DFT results

Calculations on GaRh<sub>4</sub>Sn<sub>3</sub>Sr<sub>2</sub> (P-4m2) with DFT-r2SCAN yield a ρλ along the worst axis of 31.6 ×10⁻¹⁶ Ω m².
With r2SCAN+rVV10, we obtain for 1T-PdTe<sub>2</sub> a ρλ along the worst axis of 15.2 ×10⁻¹⁶ Ω m².
Calculations on V<sub>3</sub>W (P4/mmm) with DFT-r2SCAN yield a ρλ along the worst axis of 7.90 ×10⁻¹⁶ Ω m².
With DFT-r2SCAN, we obtain for Fe<sub>4</sub>LaSi (Cmmm) a ρλ along the worst axis of 38.1 ×10⁻¹⁶ Ω m².
Calculations on Ca2Rh4Sn3Ge (P-4m2) with DFT-r2SCAN yield a ρλ along the worst axis of 41.5 ×10⁻¹⁶ Ω m².
With DFT-r2SCAN, we obtain for CoNi<sub>9</sub>Zr<sub>2</sub> (P4/mmm) a ρλ along the worst axis of 36.8 ×10⁻¹⁶ Ω m² and a degree of transport spin polarisation of 21 %.
With DFT-r2SCAN, we obtain for CuSiSr (P-6m2) a ρλ along the worst axis of 62.8 ×10⁻¹⁶ Ω m².
Calculations on CuMg<sub>5</sub>Rh (Cmcm) with DFT-r2SCAN yield a ρλ along the worst axis of 19.3 ×10⁻¹⁶ Ω m².
With DFT-r2SCAN, we obtain for N<sub>5</sub>NaTa<sub>3</sub> (Cmcm) a ρλ along the worst axis of 30.1 ×10⁻¹⁶ Ω m².
With DFT-r2SCAN, we obtain for ZrGa2-type Al<sub>2</sub>Ti a ρλ along the worst axis of 25.4 ×10⁻¹⁶ Ω m².
Calculations on TiMnGe (Pnma) with DFT-r2SCAN yield a ρλ along the worst axis of 146 ×10⁻¹⁶ Ω m².
With DFT-r2SCAN, we obtain for Ir<sub>3</sub>La<sub>2</sub>PdSn<sub>4</sub> (P-4m2) a ρλ along the worst axis of 42.2 ×10⁻¹⁶ Ω m².
With DFT-r2SCAN, we obtain for LaMgPtZn<sub>2</sub> (Imm2) a ρλ along the worst axis of 15.0 ×10⁻¹⁶ Ω m².
With r2SCAN+rVV10, we obtain for Ba2Sr3LaTe6 (C2/m) a ρλ along the worst axis of 74.8 ×10⁻¹⁶ Ω m².
With DFT-r2SCAN, we obtain for Rh<sub>6</sub>SnV (P4/mmm) a ρλ along the worst axis of 16.8 ×10⁻¹⁶ Ω m².
With DFT-r2SCAN, we obtain for C<sub>2</sub>STi<sub>4</sub>Zn (P-6m2) a ρλ along the worst axis of 67.2 ×10⁻¹⁶ Ω m².
Calculations on Nb<sub>5</sub>TaTe<sub>12</sub> (C2/m) with r2SCAN+rVV10 yield a ρλ along the worst axis of 233 ×10⁻¹⁶ Ω m² and a degree of transport spin polarisation of 3 %.
Calculations on LaScGe (P4/nmm) with DFT-r2SCAN yield a ρλ along the worst axis of 31.1 ×10⁻¹⁶ Ω m² and a degree of transport spin polarisation of 37 %.
With DFT-r2SCAN, we obtain for Ga<sub>2</sub>Pd<sub>7</sub>Pt<sub>2</sub> (Imm2) a ρλ along the worst axis of 22.0 ×10⁻¹⁶ Ω m².
Calculations on Ir<sub>2</sub>PdZr<sub>3</sub> (Cmmm) with DFT-r2SCAN yield a ρλ along the worst axis of 14.9 ×10⁻¹⁶ Ω m².
With DFT-r2SCAN, we obtain for Ba<sub>2</sub>Ga<sub>3</sub>Rh<sub>2</sub> (C2/m) a ρλ along the worst axis of 28.8 ×10⁻¹⁶ Ω m².
With DFT-r2SCAN, we obtain for Fe<sub>3</sub>Nb<sub>4</sub>Si<sub>5</sub> (Amm2) a ρλ along the worst axis of 61.2 ×10⁻¹⁶ Ω m².
Calculations on NbPd<sub>2</sub>Ru (P4/mmm) with DFT-r2SCAN yield a ρλ along the worst axis of 15.0 ×10⁻¹⁶ Ω m².
With DFT-r2SCAN, we obtain for B<sub>5</sub>Ir<sub>11</sub>Zn<sub>6</sub> (Pmm2) a ρλ along the worst axis of 32.2 ×10⁻¹⁶ Ω m².
With r2SCAN+rVV10, we obtain for BiSe<sub>4</sub>Y<sub>5</sub> (C2/m) a ρλ along the worst axis of 23.2 ×10⁻¹⁶ Ω m².
With DFT-r2SCAN, we obtain for MgNi<sub>5</sub>Zn<sub>4</sub> (P4/mmm) a ρλ along the worst axis of 12.7 ×10⁻¹⁶ Ω m².
Calculations on Fe<sub>2</sub>Ni (C2/m) with DFT-r2SCAN yield a ρλ along the worst axis of 10.4 ×10⁻¹⁶ Ω m² and a degree of transport spin polarisation of 80 %.
Calculations on LaRh2Zn9 (I41/amd) with DFT-r2SCAN yield a ρλ along the worst axis of 21.5 ×10⁻¹⁶ Ω m².
Calculations on Ba<sub>2</sub>Sr<sub>3</sub>Zn<sub>4</sub> (P2<sub>1</sub>/c) with DFT-r2SCAN yield a ρλ along the worst axis of 47.2 ×10⁻¹⁶ Ω m².
With DFT-r2SCAN, we obtain for Dy<sub>5</sub>In<sub>4</sub>Ni<sub>2</sub> (Pbam) a ρλ along the worst axis of 46.2 ×10⁻¹⁶ Ω m².
Calculations on Ru<sub>2</sub>SiZn (Cmcm) with DFT-r2SCAN yield a ρλ along the worst axis of 8.98 ×10⁻¹⁶ Ω m².
Calculations on Hf2Ta4Ga3C3 (C2/c) with DFT-r2SCAN yield a ρλ along the worst axis of 37.0 ×10⁻¹⁶ Ω m².